Task: estimate the r2SCAN meta-GGA result for VW7 in P4/mmm.
Answer: NN V–W separation 2.72 Å and first-neighbor distance r(W–W) 2.72 Å